Computed values

When Sr2NF (No. 141) is calculated with r2SCAN shifted to the HSE06 gap, the calculated absorption onset relative to the band gap is 0.36 eV, the direct absorption edge (α = 10 μm⁻¹) is 2.69 eV, the 589 nm absorption coefficient due to k-conserving transitions is 0.00 per μm and the ideal PCE at 0.5 μm absorber thickness (direct transitions only) is 12.7 %.
When SrCoO3 (P63/mmc) is calculated with r2SCAN+U shifted to the HSE06 gap, the calculated absorption onset relative to the band gap is 0.12 eV, the direct absorption edge (α = 10 μm⁻¹) is 2.91 eV, the 589 nm absorption coefficient due to k-conserving transitions is 0.00 per μm and the ideal PCE at 0.5 μm absorber thickness (direct transitions only) is 8.3 %.
We ran r2SCAN shifted to the HSE06 gap on Ni4TiZr2Sb4 (No. 121) and found that its calculated absorption onset relative to the band gap is 0.60 eV, its direct absorption edge (α = 10 μm⁻¹) is 1.64 eV, its 589 nm absorption coefficient due to k-conserving transitions is 63 per μm and its ideal PCE at 0.5 μm absorber thickness (direct transitions only) is 14.2 %.
We ran r2SCAN+rVV10 shifted to the HSE06 gap on PtPd3K2Se6 (No. 166) and found that its calculated absorption onset relative to the band gap is 0.19 eV, its direct absorption edge (α = 10 μm⁻¹) is 2.08 eV, its 589 nm absorption coefficient due to k-conserving transitions is 12 per μm and its ideal PCE at 0.5 μm absorber thickness (direct transitions only) is 22.9 %.
We ran r2SCAN+rVV10 shifted to the HSE06 gap on BiPbSr2P (No. 11) and found that its calculated absorption onset relative to the band gap is 0.45 eV, its direct absorption edge (α = 10 μm⁻¹) is 1.08 eV, its 589 nm absorption coefficient due to k-conserving transitions is 37 per μm and its ideal PCE at 0.5 μm absorber thickness (direct transitions only) is 7.7 %.
When Hg3SbBr3 (No. 6) is calculated with r2SCAN+rVV10 shifted to the HSE06 gap, the calculated absorption onset relative to the band gap is 0.01 eV, the direct absorption edge (α = 10 μm⁻¹) is 1.77 eV, the 589 nm absorption coefficient due to k-conserving transitions is 15 per μm and the ideal PCE at 0.5 μm absorber thickness (direct transitions only) is 32.6 %.
When IrCoCuO6 (No. 159) is calculated with r2SCAN+U shifted to the HSE06 gap, the calculated absorption onset relative to the band gap is 0.05 eV, the direct absorption edge (α = 10 μm⁻¹) is 1.31 eV, the 589 nm absorption coefficient due to k-conserving transitions is 50 per μm and the ideal PCE at 0.5 μm absorber thickness (direct transitions only) is 31.7 %.
We ran r2SCAN shifted to the HSE06 gap on orthorhombic PbBaO3 and found that its calculated absorption onset relative to the band gap is 0.55 eV, its direct absorption edge (α = 10 μm⁻¹) is 1.49 eV, its 589 nm absorption coefficient due to k-conserving transitions is 13 per μm and its ideal PCE at 0.5 μm absorber thickness (direct transitions only) is 10.1 %.
We ran r2SCAN+rVV10 shifted to the HSE06 gap on Ta2MnS6 (No. 12) and found that its calculated absorption onset relative to the band gap is 0.11 eV, its direct absorption edge (α = 10 μm⁻¹) is 0.65 eV, its 589 nm absorption coefficient due to k-conserving transitions is 20 per μm and its ideal PCE at 0.5 μm absorber thickness (direct transitions only) is 13.9 %.
When SrBaAs2 (No. 189) is calculated with r2SCAN+rVV10 shifted to the HSE06 gap, the calculated absorption onset relative to the band gap is 1.06 eV, the direct absorption edge (α = 10 μm⁻¹) is 2.12 eV, the 589 nm absorption coefficient due to k-conserving transitions is 8.8 per μm and the ideal PCE at 0.5 μm absorber thickness (direct transitions only) is 8.4 %.
We ran r2SCAN+rVV10 shifted to the HSE06 gap on Tl2Tb2HfSe6 (C2/m) (remark: 4f levels left out) and found that its calculated absorption onset relative to the band gap is 0.87 eV, its direct absorption edge (α = 10 μm⁻¹) is 3.09 eV, its 589 nm absorption coefficient due to k-conserving transitions is 0.00 per μm and its ideal PCE at 0.5 μm absorber thickness (direct transitions only) is 7.1 %.
When AuYBaTe2S (No. 63) is calculated with r2SCAN+rVV10 shifted to the HSE06 gap, the calculated absorption onset relative to the band gap is 0.73 eV, the direct absorption edge (α = 10 μm⁻¹) is 2.67 eV, the 589 nm absorption coefficient due to k-conserving transitions is 1.7 per μm and the ideal PCE at 0.5 μm absorber thickness (direct transitions only) is 13.9 %.
We ran r2SCAN shifted to the HSE06 gap on Re3K2Se6 (No. 15) and found that its calculated absorption onset relative to the band gap is 0.30 eV, its direct absorption edge (α = 10 μm⁻¹) is 2.70 eV, its 589 nm absorption coefficient due to k-conserving transitions is 0.39 per μm and its ideal PCE at 0.5 μm absorber thickness (direct transitions only) is 16.6 %.
We ran r2SCAN+rVV10 shifted to the HSE06 gap on C9H7I2Mo (No. 2) and found that its calculated absorption onset relative to the band gap is 0.38 eV, its direct absorption edge (α = 10 μm⁻¹) is 3.70 eV, its 589 nm absorption coefficient due to k-conserving transitions is 0.00 per μm and its ideal PCE at 0.5 μm absorber thickness (direct transitions only) is 10.7 %.
We ran r2SCAN+rVV10 shifted to the HSE06 gap on Rb2In2As2O (C2/m) and found that its calculated absorption onset relative to the band gap is 0.04 eV, its direct absorption edge (α = 10 μm⁻¹) is 2.74 eV, its 589 nm absorption coefficient due to k-conserving transitions is 4.3 per μm and its ideal PCE at 0.5 μm absorber thickness (direct transitions only) is 28.2 %.
When CdCu2GeTeS3 (No. 8) is calculated with r2SCAN shifted to the HSE06 gap, the calculated absorption onset relative to the band gap is 0.09 eV, the direct absorption edge (α = 10 μm⁻¹) is 2.15 eV, the 589 nm absorption coefficient due to k-conserving transitions is 9.6 per μm and the ideal PCE at 0.5 μm absorber thickness (direct transitions only) is 30.5 %.
When AgSrTeF (No. 129) is calculated with r2SCAN shifted to the HSE06 gap, the calculated absorption onset relative to the band gap is 0.04 eV, the direct absorption edge (α = 10 μm⁻¹) is 3.29 eV, the 589 nm absorption coefficient due to k-conserving transitions is 0.00 per μm and the ideal PCE at 0.5 μm absorber thickness (direct transitions only) is 16.3 %.
We ran r2SCAN+rVV10 shifted to the HSE06 gap on Cd6Sr11Sb12 (No. 12) and found that its calculated absorption onset relative to the band gap is 0.21 eV, its direct absorption edge (α = 10 μm⁻¹) is 1.96 eV, its 589 nm absorption coefficient due to k-conserving transitions is 13 per μm and its ideal PCE at 0.5 μm absorber thickness (direct transitions only) is 21.8 %.
We ran r2SCAN shifted to the HSE06 gap on GaInAg2S4 (No. 82) and found that its calculated absorption onset relative to the band gap is 0.11 eV, its direct absorption edge (α = 10 μm⁻¹) is 3.14 eV, its 589 nm absorption coefficient due to k-conserving transitions is 2.8 per μm and its ideal PCE at 0.5 μm absorber thickness (direct transitions only) is 22.9 %.
We ran r2SCAN+rVV10 shifted to the HSE06 gap on Ga2NpF6 (P-3m1) and found that its calculated absorption onset relative to the band gap is 0.26 eV, its direct absorption edge (α = 10 μm⁻¹) is 2.90 eV, its 589 nm absorption coefficient due to k-conserving transitions is 0.90 per μm and its ideal PCE at 0.5 μm absorber thickness (direct transitions only) is 17.8 %.
We ran r2SCAN+rVV10 shifted to the HSE06 gap on Np2URb3Se6 (No. 12) and found that its calculated absorption onset relative to the band gap is 0.17 eV, its direct absorption edge (α = 10 μm⁻¹) is 1.44 eV, its 589 nm absorption coefficient due to k-conserving transitions is 11 per μm and its ideal PCE at 0.5 μm absorber thickness (direct transitions only) is 25.1 %.
We ran r2SCAN+rVV10 shifted to the HSE06 gap on BaHgS2 (Pmc21) and found that its calculated absorption onset relative to the band gap is 0.08 eV, its direct absorption edge (α = 10 μm⁻¹) is 2.88 eV, its 589 nm absorption coefficient due to k-conserving transitions is 2.5 per μm and its ideal PCE at 0.5 μm absorber thickness (direct transitions only) is 20.5 %.
When YbCaK2Sb2 (No. 115) is calculated with r2SCAN+rVV10 shifted to the HSE06 gap, the calculated absorption onset relative to the band gap is 0.08 eV, the direct absorption edge (α = 10 μm⁻¹) is 2.66 eV, the 589 nm absorption coefficient due to k-conserving transitions is 7.3 per μm and the ideal PCE at 0.5 μm absorber thickness (direct transitions only) is 23.7 %.
When Bi2Ba2O7 (No. 74) is calculated with r2SCAN shifted to the HSE06 gap, the calculated absorption onset relative to the band gap is 0.60 eV, the direct absorption edge (α = 10 μm⁻¹) is 2.75 eV, the 589 nm absorption coefficient due to k-conserving transitions is 1.6 per μm and the ideal PCE at 0.5 μm absorber thickness (direct transitions only) is 15.7 %.
We ran r2SCAN+rVV10 shifted to the HSE06 gap on ScPoI (No. 59) and found that its calculated absorption onset relative to the band gap is 0.55 eV, its direct absorption edge (α = 10 μm⁻¹) is 2.21 eV, its 589 nm absorption coefficient due to k-conserving transitions is 7.7 per μm and its ideal PCE at 0.5 μm absorber thickness (direct transitions only) is 17.7 %.
We ran r2SCAN shifted to the HSE06 gap on Fe2RaS3 (No. 38) and found that its calculated absorption onset relative to the band gap is 0.00 eV, its direct absorption edge (α = 10 μm⁻¹) is 2.17 eV, its 589 nm absorption coefficient due to k-conserving transitions is 0.00 per μm and its ideal PCE at 0.5 μm absorber thickness (direct transitions only) is 19.4 %.
When UH2Br2 (C2/m) is calculated with r2SCAN+rVV10 shifted to the HSE06 gap, the calculated absorption onset relative to the band gap is 0.10 eV, the direct absorption edge (α = 10 μm⁻¹) is 2.74 eV, the 589 nm absorption coefficient due to k-conserving transitions is 0.00 per μm and the ideal PCE at 0.5 μm absorber thickness (direct transitions only) is 8.2 %.
When BaAgS2O8 (No. 2) is calculated with r2SCAN shifted to the HSE06 gap, the calculated absorption onset relative to the band gap is 0.04 eV, the direct absorption edge (α = 10 μm⁻¹) is 2.20 eV, the 589 nm absorption coefficient due to k-conserving transitions is 0.00 per μm and the ideal PCE at 0.5 μm absorber thickness (direct transitions only) is 18.4 %.
We ran r2SCAN shifted to the HSE06 gap on RhSbAs (No. 14) and found that its calculated absorption onset relative to the band gap is 0.19 eV, its direct absorption edge (α = 10 μm⁻¹) is 1.21 eV, its 589 nm absorption coefficient due to k-conserving transitions is 32 per μm and its ideal PCE at 0.5 μm absorber thickness (direct transitions only) is 16.3 %.
When AgAsS2 (R-3) is calculated with r2SCAN shifted to the HSE06 gap, the calculated absorption onset relative to the band gap is 0.15 eV, the direct absorption edge (α = 10 μm⁻¹) is 3.01 eV, the 589 nm absorption coefficient due to k-conserving transitions is 0.00 per μm and the ideal PCE at 0.5 μm absorber thickness (direct transitions only) is 11.3 %.
When Zn2Na2O3 (No. 14) is calculated with r2SCAN shifted to the HSE06 gap, the calculated absorption onset relative to the band gap is 0.05 eV, the direct absorption edge (α = 10 μm⁻¹) is 3.57 eV, the 589 nm absorption coefficient due to k-conserving transitions is 0.00 per μm and the ideal PCE at 0.5 μm absorber thickness (direct transitions only) is 7.4 %.
When SnCsSeS2 (No. 2) is calculated with r2SCAN+rVV10 shifted to the HSE06 gap, the calculated absorption onset relative to the band gap is 0.27 eV, the direct absorption edge (α = 10 μm⁻¹) is 3.20 eV, the 589 nm absorption coefficient due to k-conserving transitions is 0.00 per μm and the ideal PCE at 0.5 μm absorber thickness (direct transitions only) is 7.2 %.